Simulation summary

## Ga2Al2N3P (space group P3m1), +2.4% uniaxial strain along [1-100], other dimensions held
AM05 results
average DOS within approximately ±0.2 eV of the Fermi level: 0.056 states/eV per atom

## NiAlGe (space group F-43m), uniaxially strained by +1.6% along [110]
HSE results
average volume per atom: 14.6 Å3/atom

## Tl2HgTe2 (space group P21/m)
GGA-PBEsol results
D_calc: 9.149 g/cm^3
nearest-neighbor distance averaged over all atoms: 3.026 angstrom
a-axis length: 6.314 angstrom
length of lattice vector b: 4.443 angstrom
unit-cell parameter c: 11.26 angstrom
lattice angle β of the conventional cell: 96.58 degrees

## In3NAsSb (space group P3m1), uniaxial [1-100] strain of +1%, laterally clamped
optB86b-vdW results
average DOS within approximately ±0.2 eV of the Fermi level: 0.178 states/eV per atom

## Au3Si (space group P6_3/mmc)
r²SCAN results
remark: doubtful
nearest-neighbor distance averaged over all atoms: 2.758 angstrom
a-axis length: 5.527 angstrom
unit-cell parameter c: 5.250 angstrom

## SbSeI (antimony selenide iodide) (space group P6_3mc)
PET-OMat-S+D3(BJ) (machine-learned potential) results
bulk modulus B_0: 23 GPa

## TaSi2 (tantalum disilicide) (space group Cmcm)
HSE results
average DOS within approximately ±0.2 eV of the Fermi level: 0.319 states/eV per atom

## RbCsSe (space group P4/nmm)
r²SCAN results
calculated band-gap energy: 2.18 eV

## Hf4ZnC2S (space group P-6m2), at the lattice parameters of Hf4ZnN2S
r²SCAN results
average DOS within approximately ±0.2 eV of the Fermi level: 0.458 states/eV per atom

## WNi3 (space group Pm-3m)
EAM (force field) results
remark: without LO-TO splitting
ω_max(Γ): 308 cm^-1

## W3MoS5Se3 (space group P3m1)
HSE06+D3(BJ) results
calculated minimum vertical band gap: 1.732 eV

## HfMo2Si6 (space group C222)
HSE results
remark: doubtful: the average over energy may be far from the value at the Fermi level itself, and can even change the other way
average DOS within approximately ±0.2 eV of the Fermi level: 0.134 states/eV per atom

## CuC2N2O2 (space group P-1)
GGA-PBEsol results
remark: not the ground state
maximum site-projected spin moment: 0.681 Bohr magnetons

## Fe4RuIrAl6 (space group I4/mmm)
SevenNet-l3i5 (machine-learned potential) results
bulk modulus B_0: 214 GPa

## Sn3PbSi2 (space group Imm2)
WC results
average DOS within approximately ±0.2 eV of the Fermi level: 0.092 states/eV per atom

## V3IrGeSi3 (space group R3)
r²SCAN results
average DOS within approximately ±0.2 eV of the Fermi level: 0.609 states/eV per atom